Q: What does PBE+D4 give for monoclinic Cu$_2$BiSbTe$_4$ in P2$_1$/m?
A: The V/N is 29 Å3/atom.